- Li<sub>2</sub>Mg<sub>3</sub>Si<sub>2</sub> in R3m, No. 160: DFT (r2SCAN) occupation n_3p per Si atom 4.5, mean energy of the filled silicon 3p states measured from the valence band edge -2.31 eV
- CaVSb<sub>2</sub>O<sub>8</sub> in Cmmm, No. 65: r2SCAN+U occupation n_3d per V atom 2.9, mean energy of the filled vanadium 3d states measured from the valence band edge -3.40 eV, occupation n_5s per Sb atom 0.7, mean energy of the filled antimony 5s states measured from the valence band edge -9.20 eV, occupation n_5p per Sb atom 1.1, mean energy of the filled antimony 5p states measured from the valence band edge -5.79 eV
- Sc<sub>3</sub>Ir<sub>2</sub>In<sub>4</sub> in P-6, No. 174: DFT (r2SCAN) occupation n_3d per Sc atom 1.8, scandium 3d band centre (filled states only, Fermi level at zero) -2.05 eV, occupation n_5d per Ir atom 8.1, iridium 5d band centre (filled states only, Fermi level at zero) -2.64 eV, occupation n_5s per In atom 1.1, indium 5s band centre (filled states only, Fermi level at zero) -6.20 eV
- K2Hf(BO3)2 in R-3m: DFT (r2SCAN) occupation n_2p per O atom 5.0, mean energy of the filled oxygen 2p states measured from the valence band edge -2.95 eV
- Rb3ScU2S6 in C2/m: r2SCAN+rVV10 occupation n_3p per S atom 4.8, sulfur 3p band centre (filled states only, Fermi level at zero) -3.86 eV
- Zr<sub>3</sub>Ti<sub>2</sub>Co<sub>3</sub> in Cmcm, No. 63: DFT (r2SCAN) occupation n_4d per Zr atom 3.2, zirconium 4d band centre (filled states only, Fermi level at zero) -1.92 eV, occupation n_3d per Ti atom 2.9, titanium 3d band centre (filled states only, Fermi level at zero) -1.93 eV, occupation n_3d per Co atom 7.9, cobalt 3d band centre (filled states only, Fermi level at zero) -2.17 eV
- La2CoIr3P4 in P-4m2: DFT (r2SCAN) occupation n_5d per Ir atom 7.9, iridium 5d band centre (filled states only, Fermi level at zero) -3.51 eV, occupation n_3p per P atom 3.5, phosphorus 3p band centre (filled states only, Fermi level at zero) -4.80 eV
- Tl<sub>3</sub>PaI<sub>2</sub>Br<sub>6</sub> in C2/m, No. 12: r2SCAN+rVV10 occupation n_5p per I atom 5.4, mean energy of the filled iodine 5p states measured from the valence band edge -0.86 eV, occupation n_4p per Br atom 5.1, mean energy of the filled bromine 4p states measured from the valence band edge -3.00 eV
- Ca3Ni in Cmcm: r2SCAN+rVV10 occupation n_3d per Ni atom 9.2, nickel 3d band centre (filled states only, Fermi level at zero) -1.41 eV
- TiMnGe in P-62m, No. 189: DFT (r2SCAN) occupation n_4p per Ge atom 3.4, germanium 4p band centre (filled states only, Fermi level at zero) -3.38 eV
- PuTiO<sub>5</sub> in C2/m, No. 12: r2SCAN+U occupation n_6d per Pu atom 1.5, mean energy of the filled plutonium 6d states measured from the valence band edge -3.70 eV, occupation n_5f per Pu atom 4.7, mean energy of the filled plutonium 5f states measured from the valence band edge -2.05 eV, occupation n_3d per Ti atom 1.9, mean energy of the filled titanium 3d states measured from the valence band edge -3.05 eV
- Zr<sub>4</sub>NbIn<sub>3</sub> in I4/mcm, No. 140: DFT (r2SCAN) occupation n_4d per Zr atom 3.0, zirconium 4d band centre (filled states only, Fermi level at zero) -1.43 eV, occupation n_4d per Nb atom 4.2, niobium 4d band centre (filled states only, Fermi level at zero) -1.57 eV, occupation n_5s per In atom 1.1, indium 5s band centre (filled states only, Fermi level at zero) -6.04 eV
- BaLaAgTeSe<sub>2</sub> in Cmcm, No. 63: r2SCAN+rVV10 occupation n_4d per Ag atom 9.8, mean energy of the filled silver 4d states measured from the valence band edge -3.98 eV, occupation n_5p per Ba atom 6.0, mean energy of the filled barium 5p states measured from the valence band edge -13.09 eV, occupation n_5d per La atom 1.9, occupation n_4f per La atom 0.2
- Ba<sub>3</sub>TiAs<sub>3</sub> in Cmce, No. 64: r2SCAN+rVV10 occupation n_5p per Ba atom 6.0, barium 5p band centre (filled states only, Fermi level at zero) -14.44 eV, occupation n_3d per Ti atom 2.9, titanium 3d band centre (filled states only, Fermi level at zero) -2.51 eV, occupation n_4s per As atom 1.7, arsenic 4s band centre (filled states only, Fermi level at zero) -10.68 eV
- Mg<sub>3</sub>Al<sub>4</sub> in R-3m, No. 166: DFT (r2SCAN) occupation n_3p per Al atom 2.7, aluminum 3p band centre (filled states only, Fermi level at zero) -3.40 eV
- SbO<sub>2</sub>F in C2/c, No. 15: DFT (r2SCAN) occupation n_5s per Sb atom 0.7, mean energy of the filled antimony 5s states measured from the valence band edge -8.30 eV, occupation n_5p per Sb atom 1.0, mean energy of the filled antimony 5p states measured from the valence band edge -5.00 eV, occupation n_2p per O atom 5.0, mean energy of the filled oxygen 2p states measured from the valence band edge -1.87 eV